DFT results

1. a free-standing (110) film of 8 cation layers cut from monoclinic (P21/c) ZrO2, with 3 × (O added as a peroxide) on each face per 39 Å² cell: r²SCAN+rVV10 (remark: not checked against measurements) surface stress fxx (x along the 5.29 Å cell edge, tensile > 0) -3.10 N/m, surface stress τ transverse to the 5.29 Å unit-cell edge (τ > 0 tensile) -1.40 N/m, abs. shear surface stress (along the 5.29 Å cell axis) 0.40 N/m